Calculated properties

Within RPBE, Si diffusion along the Σ11 (113)[1-10] symmetric tilt grain boundary in fcc Al (remark: the same calculation in r2SCAN missed its lab check) is found to have an Em of the substitutional Si–Al vacancy pair along [1-10] of 0.31 eV, an Em of the substitutional Si–Al vacancy pair along [33-2] of 0.59 eV, a migration energy of the Si interstitial or interstitialcy along [1-10] of 0.56 eV and a migration energy of the Si interstitial or interstitialcy along [33-2] of 0.75 eV.